Computed values

Task: estimate the rev-vdW-DF2 result for SiClI$_{2}$ on the Co/Si-terminated (110) surface of CoSi$_{2}$ (remark: some starts fell apart, so it may be short-lived).
Answer: net charge of the adsorbed species by Bader analysis -0.10 e, ΔΦ upon adsorption (1 adsorbate per 1.21 nm²) -0.01 eV and largest harmonic frequency of the adsorbed species 511 cm^-1

Q: What does transition-state theory on r²SCAN+rVV10 (no better than guessing on published processes) give for the initial uptake of tetrakis(dimethylamido)molybdenum after the inhibitor acetylacetone (enol) (100 Pa; a layer with a one-molecule gap in each cell wherever it stays) on bare W(110) vs. amorphous Si$_{3}$N$_{4}$ (4.3 nm⁻² NH$_{2}$, 4.3 nm⁻² NH) (precursor supplied at 10 Pa) (remark: this method missed its lab check on sticking probabilities; first steps on ideal surfaces, not a film's selectivity; one patch of a glass that a learned potential made; the reference surface relaxed to a lower form; the slab has a lower form; this approach missed its lab check on selectivity; uptake on W(110) may be too high)?
A: The log10 of the uptake rate ratio of W(110) to Si$_{3}$N$_{4}$ at 150 °C is 1.2, the log10 of the uptake rate ratio of W(110) to Si$_{3}$N$_{4}$ at 250 °C is 0.3 and the log10 of the uptake rate ratio of W(110) to Si$_{3}$N$_{4}$ at 350 °C is -0.3.

Q: What does r²SCAN+rVV10 give for a P atom (bonded to 3 C) of gaseous trimethylphosphine (PMe3) (isolated molecule)?
A: The interatomic distance between bonded P and C atoms is 1.84 Å.

Q: What does r²SCAN-D4//PBE0-D3(BJ) give for the gas-phase reaction ZrF(NMe2)3 → ZrF(NMe2)2 + NMe2 (remark: not checked against measurements)?
A: The bond strength as the dissociation enthalpy at T = 298 K is 341.6 kJ mol⁻¹.

Q: What does ωB97X-D3(BJ) give for gaseous AlHF2⁺ (doublet, cation of: difluorohydridoaluminium)?
A: The E$_{ZPE}$ is 0.211 eV.

Q: What does transition-state theory on ωB97M-V//r²SCAN+rVV10 give for the reaction [C4H7O2]* + Ru(EtCp)2 → EtCp* + [C4H7O2]Ru(EtCp) (Ru(EtCp)2 = bis(ethylcyclopentadienyl)ruthenium) at a full inhibitor layer of butanoic acid (bound by nPrCOOH + OH* → C4H7O2* + H2O; 0.7 per nm²) on model SiOCH: methylated a-SiO$_{2}$, 2.8 Si-CH$_{3}$ nm⁻², 1.4 OH nm⁻² (1.45 nm² supercell, gas pressure 10 Pa) (remark: not checked against measurements; a higher saddle may lie on the way; from a constrained structure, not a true saddle; one patch of a glass that a learned potential made; the slab may have a lower form; with estimated vibrations)?
A: The log10 of the surface reaction rate constant relative to the adsorbed state, k in s⁻¹, T = 250 °C is -17.2.

Q: What does DFT-LDA give for orthorhombic Pca2₁ HfO$_{2}$ ((001) film with ε$_{xx}$ = ε$_{yy}$ = -2% in the film plane, monodomain, index 1 for the long axis, index 3 for the polarization direction relative to fluorite) (remark: not checked against measurements)?
A: The stress-form piezoelectric constant (e33) is -0.92 C/m2, the stress-form piezoelectric constant (e31) is -0.77 C/m2, the stress-form piezoelectric constant (e32) is -1.42 C/m2, the stress-form piezoelectric constant (e15) is 0.01 C/m2 and the stress-form piezoelectric constant (e24) is 0.85 C/m2.

Q: What does HSE06 on r²SCAN geometries give for an In atom (bonded to 5 O and 1 H; to 5 O without the defect; 1.95 Å from the defect) at an O vacancy holding one H (charge -1; as H on metal; the missing O was bonded to 1 In and 2 Ga; nearest metals Ga at 1.9 Å, In at 2.0 Å, Ga at 2.7 Å, Zn at 3.1 Å and Zn at 3.3 Å) in a-InGaZnO (In:Ga:Zn = 2:1:1) (remark: such values missed their lab check, which had only other elements; a learned potential made the glass; it may ionize in a larger cell; metals trap two of the electrons, and in HSE06 such forms are almost never as stable as charge +1)?
A: The C_Q(¹¹⁵In) is 163 MHz.

Q: What does r²SCAN+rVV10//rev-vdW-DF2 give for CH3C(CH3)NH adsorbed on W(110) (remark: the same calculation in rev-vdW-DF2 missed its lab check)?
A: The E$_{ad}$ (negative = bound) is -2.53 eV and the formation energy relative to CH$_{4}$(g), NH$_{3}$(g) and H$_{2}$(g) is 0.99 eV.

Q: What does r²SCAN give for aluminum- and cerium-doped Pca2_1 HfO$_{2}$ with the two dopants on 12.5% and 6.25% of the cation sites respectively and 3.12% of the O sites vacant for charge compensation (σ = 0, Hf$_{26}$Al$_{4}$Ce$_{2}$O$_{62}$ SQS (one configuration), homogeneous P reversal through Pbcm, O anions traversing the metal planes) (remark: not checked against measurements)?
A: The barrier height for polarization switching is 191.2 meV per formula unit, the reaction energy of polarization switching, E$_{final}$ − E$_{initial}$, without dopant rearrangement is 3.6 meV per formula unit and the spontaneous polarization P$_{s}$ (half the switched charge along c) is 85.3 μC/cm².

Q: What does r²SCAN give for the 11 O atoms (those within 4 Å of the defect) at an O vacancy (charge 0; the missing O was bonded to 1 In and 3 Zn; nearest metals Zn at 1.6 Å, In at 1.7 Å, Zn at 1.8 Å, Zn at 2.8 Å and Zn at 3.3 Å) in amorphous form of InGaZnO$_{4}$ (remark: not checked against measurements; a learned potential made the glass; includes a lasting rearrangement of the glass)?
A: The average initial-state O 1s BE shift vs. the same atoms in the defect-free cell is -0.09 eV.

Task: estimate the r²SCAN+rVV10//rev-vdW-DF2 result for cyclo[CH(CH2CH3)CH2CH2CH2CH2] adsorbed on Ru(10-11) (remark: the same calculation in rev-vdW-DF2 missed its lab check on binding energies).
Answer: harmonic-oscillator adsorption free energy at 10 Pa, 200 °C 0.07 eV, harmonic-oscillator adsorption free energy at 10 Pa, 300 °C 0.33 eV and harmonic-oscillator adsorption free energy at 10 Pa, 400 °C 0.58 eV

Q: What does ωB97M-V with measured sublimation enthalpies give for the reaction Ir(acac)3(g) + 69/2 H2O2(g) → Ir(s) + 15 CO2(g) + 45 H2O(g) (acac: acetylacetonate) (remark: this method missed its lab check)?
A: The reaction enthalpy ΔH at T = 298 K is -112.49 eV.

Q: What does ωB97X-D3(BJ) give for gaseous Rh(allyl)⁺ (doublet, cation of: (allyl)rhodium)?
A: The E$_{ZPE}$ is 1.944 eV.

Task: estimate the LDA on r²SCAN geometries result for the I$_{1}$ stacking fault on (0001) in BeO (P6$_{3}$mc, #186) (ε$_{zz}$ = +3% (z ∥ plane normal), enthalpy at the corresponding fixed σ$_{zz}$) (remark: not checked against measurements).
Answer: fault energy per unit area 26.4 mJ/m²

Task: estimate the PBE0-D3(BJ)//ωB97X-D3(BJ) result for the gas-phase dissociative electron attachment e⁻ + CuH(hfac) → Cu(hfac) + H⁻ (hfac: hexafluoroacetylacetonato) (remark: not checked against measurements).
Answer: thermodynamic energy threshold E$_{thr}$ at 0 K 1.20 eV